Simulation summary

crystal, space group, system, method, result
Li2SrSe2, P-3m1, -, evGW0@PBEsol, "computed direct gap E_g,dir 4.675 eV"
PbZrF6, Fm-3m, -, evGW0@r2SCAN, "computed direct gap E_g,dir 9.642 eV"
Ag2PbO2, No. 15, -2.4% biaxial strain parallel to (010), HSE, "computed direct gap E_g,dir 2.660 eV"
ScSnIO6, No. 149, +2.4% biaxial strain parallel to (0001), HSE, "computed direct gap E_g,dir 2.162 eV"
Cu2InAlSeS3, No. 1, -, HSE, "computed direct gap E_g,dir 1.925 eV; m_h* (harmonic average over directions) 0.544 m_0"
CsLiHgS2, I-4m2, -, HSE, "computed direct gap E_g,dir 2.258 eV"
TiRhSb, No. 216, at the lattice parameters of TiRhBi, DD-RSH-CAM, "computed direct gap E_g,dir 2.093 eV"
MgPb2ZnTe4, R3m, -, HSE, "computed direct gap E_g,dir 1.591 eV; m_h* (harmonic average over directions) 0.576 m_0"